[PBEsol] V5Ni (P2/m), +1% biaxial strain in the (001) plane (remark: doubtful: it relaxed to a cell whose proportions differ from the given one's by over 8%; without LO-TO splitting): highest optical phonon frequency at Γ = 300 1/cm
[HSE06] BaMgRh2N2 (P4/mmm), on the lattice of CaMgRh2N2: mean density of states in a window of roughly ±0.2 eV centred on EF = 0.390 states/eV per atom
[PBEsol] β-Al2TiO5 (Cmcm), +1.5% biaxial strain in the (100) plane: lowest optical phonon frequency at Γ (imaginary shown as negative) = 140.5 1/cm, relative permittivity εr (electronic contribution, averaged over directions) = 4.170, directionally averaged long-wavelength refractive index = 2.042 [experimental value: unstrained Al2TiO5 (Cmcm): refractive index 2.06 (at 589 nm, greatest principal value)]
[TASK] CdHgS2 (Pmn21, No. 31): calculated min. direct gap = 1.371 eV